{"compound": "amorphous Al85W15 oxide", "method": "r2SCAN+rVV10", "remark": "a learned potential made the glass", "harmonic phonon specific heat at 100 K [J/g·K]": 0.184, "harmonic phonon specific heat at 150 K [J/g·K]": 0.307, "harmonic phonon specific heat at 200 K [J/g·K]": 0.414, "harmonic phonon specific heat at 250 K [J/g·K]": 0.502, "harmonic phonon specific heat at room temperature [J/g·K]": 0.572, "harmonic phonon specific heat at 400 K [J/g·K]": 0.668}
{"compound": "56.2Ta2O5-26.6SiO2-17.2BaO glass (mol%)", "method": "r2SCAN+rVV10", "remark": "a learned potential made the glass", "density ρ [g/cm3]": 6.531, "Young's modulus (Y) [GPa]": 78.233, "average cation CN": 5.705, "bond length (mean) [Å]": 2.072, "formation energy per atom (E_form) [eV/atom]": -3.064}
{"compound": "88.3SnO2-11.7Al2O3 glass (mol%)", "method": "r2SCAN+rVV10", "remark": "a learned potential made the glass", "harmonic phonon specific heat at 500 K [J/g·K]": 0.490, "harmonic phonon specific heat at 600 K [J/g·K]": 0.508}
{"compound": "amorphous Zr46Zn30Hf14Ta10 oxide", "method": "r2SCAN+rVV10", "remark": "a learned potential made the glass", "Born effective charge averaged over Hf atoms [e]": 5.12, "Born effective charge averaged over O atoms [e]": -2.48, "Born effective charge averaged over Ta atoms [e]": 5.99, "Born effective charge averaged over Zn atoms [e]": 2.24, "Born effective charge averaged over Zr atoms [e]": 5.16}
{"compound": "amorphous Al54Y24Si22 oxide", "method": "r2SCAN+rVV10", "remark": "a learned potential made the glass; this method failed its lab check; its conductivities tend to be low", "vibrational thermal conductivity at 100 K in the Allen–Feldman model [W/(m·K)]": 0.442, "vibrational thermal conductivity at 150 K in the Allen–Feldman model [W/(m·K)]": 0.644, "vibrational thermal conductivity at 200 K in the Allen–Feldman model [W/(m·K)]": 0.792, "vibrational thermal conductivity at 250 K in the Allen–Feldman model [W/(m·K)]": 0.900, "vibrational thermal conductivity at 400 K in the Allen–Feldman model [W/(m·K)]": 1.08, "vibrational thermal conductivity at 500 K in the Allen–Feldman model [W/(m·K)]": 1.14}
{"compound": "amorphous Hf59La41 oxynitride with 29% N", "method": "r2SCAN+rVV10", "remark": "a learned potential made the glass; this method failed its lab check; its conductivities tend to be low", "vibrational thermal conductivity at 600 K in the Allen–Feldman model [W/(m·K)]": 0.825}
{"compound": "glassy Co59Fe30Nb11", "method": "r2SCAN meta-GGA", "remark": "a learned potential made the glass", "harmonic phonon specific heat at 100 K [J/g·K]": 0.226, "harmonic phonon specific heat at 150 K [J/g·K]": 0.302, "harmonic phonon specific heat at 200 K [J/g·K]": 0.340, "harmonic phonon specific heat at 250 K [J/g·K]": 0.361, "harmonic phonon specific heat at room temperature [J/g·K]": 0.373, "harmonic phonon specific heat at 400 K [J/g·K]": 0.386}
{"compound": "67Al2O3-33Y2O3 glass (mol%)", "method": "r2SCAN+rVV10", "remark": "a learned potential made the glass; this method failed its lab check; its conductivities tend to be low", "vibrational thermal conductivity at 600 K in the Allen–Feldman model [W/(m·K)]": 1.27}
{"compound": "Zr33.33O66.67 glass", "system": "point defect Vac_O, site-averaged", "method": "HSE06 hybrid DFT", "remark": "this method failed its lab check; a learned potential made the glass", "transition level ε(2−/1−) measured from the VBM [eV]": 4.76, "transition level ε(2−/1−) measured down from the CBM [eV]": 0.44, "transition level ε(0/2+) measured from the VBM [eV]": 4.30, "transition level ε(0/2+) measured down from the CBM [eV]": 0.91, "transition level ε(1−/1+) measured from the VBM [eV]": 4.49, "transition level ε(1−/1+) measured down from the CBM [eV]": 0.72}
{"compound": "55.4ZnO-20.5Ga2O3-24.1HfO2 glass (mol%)", "method": "r2SCAN+rVV10", "remark": "a learned potential made the glass", "density ρ [g/cm3]": 6.320, "Young's modulus (Y) [GPa]": 101.264, "average cation CN": 4.649, "bond length (mean) [Å]": 1.978, "formation energy per atom (E_form) [eV/atom]": -2.244}
{"compound": "69.1ZrO2-21.2Sc2O3-9.7SrO glass (mol%)", "method": "r2SCAN+rVV10", "remark": "a learned potential made the glass", "harmonic phonon specific heat at 100 K [J/g·K]": 0.195, "harmonic phonon specific heat at 150 K [J/g·K]": 0.311, "harmonic phonon specific heat at 200 K [J/g·K]": 0.400, "harmonic phonon specific heat at 250 K [J/g·K]": 0.465, "harmonic phonon specific heat at room temperature [J/g·K]": 0.511, "harmonic phonon specific heat at 400 K [J/g·K]": 0.569}
{"compound": "81HfO2-19BaO glass (mol%)", "method": "r2SCAN+rVV10", "remark": "a learned potential made the glass; this method failed its lab check; its conductivities tend to be low", "vibrational thermal conductivity at 100 K in the Allen–Feldman model [W/(m·K)]": 0.352, "vibrational thermal conductivity at 150 K in the Allen–Feldman model [W/(m·K)]": 0.473, "vibrational thermal conductivity at 200 K in the Allen–Feldman model [W/(m·K)]": 0.565, "vibrational thermal conductivity at 250 K in the Allen–Feldman model [W/(m·K)]": 0.632, "vibrational thermal conductivity at 400 K in the Allen–Feldman model [W/(m·K)]": 0.739, "vibrational thermal conductivity at 500 K in the Allen–Feldman model [W/(m·K)]": 0.772}
{"compound": "Si28Te72 glass", "method": "r2SCAN+rVV10", "remark": "a learned potential made the glass", "ion-clamped dielectric constant": 8.91, "static relative permittivity": 12.4}
{"compound": "amorphous Ge17Ag10S73", "method": "r2SCAN+rVV10", "remark": "a learned potential made the glass; its conductivities tend to be high", "amorphous limit of thermal conductivity (Cahill–Pohl) at room temperature [W/(m·K)]": 0.40, "high-temperature amorphous limit of thermal conductivity (Cahill–Pohl) [W/(m·K)]": 0.41, "vL [km/s]": 3.00, "transverse sound velocity [km/s]": 1.61}
{"compound": "Hf0.5La0.39Al0.11O1.43N0.214 glass", "method": "r2SCAN+rVV10", "remark": "a learned potential made the glass", "density ρ [g/cm3]": 7.62}
{"compound": "Ge48Se40Te12 glass", "method": "r2SCAN+rVV10", "remark": "a learned potential made the glass", "Born effective charge averaged over Ge atoms [e]": 2.14, "Born effective charge averaged over Se atoms [e]": -2.04, "Born effective charge averaged over Te atoms [e]": -1.72}